When the gas-phase dissociative ionization e⁻ + YPhCl2 → YCl2 + Ph⁺ + 2 e⁻ is calculated with r²SCAN-D4//ωB97X-D3(BJ) (remark: not checked against measurements), the thermochemical threshold energy at 0 K is 11.50 eV. We ran ωB97M-V//ωB97X-D3(BJ) on the gas-phase dissociative ionization e⁻ + MnCp(CO)2(N2) → MnCp(CO)(N2)⁺ + CO + 2 e⁻ (remark: far from the other functionals; a ground state's spin is unsure) and found that its thermochemical threshold energy at 0 K is 7.60 eV. We ran PBE0-D3(BJ)//ωB97X-D3(BJ) on the gas-phase ion-pair formation e⁻ + Co(vtms)(CO)(NO) → Co(CO)(NO)⁻ + SiMe3(vinyl)⁺ + e⁻ (vtms: vinyltrimethylsilane) (remark: not checked against measurements) and found that its thermochemical threshold energy at 0 K is 8.96 eV. When the gas-phase ion-pair formation e⁻ + CrCp(NH2) → Cr(NH2)⁺ + Cp⁻ + e⁻ is calculated with ωB97M-V//ωB97X-D3(BJ) (remark: not checked against measurements), the thermochemical threshold energy at 0 K is 8.65 eV.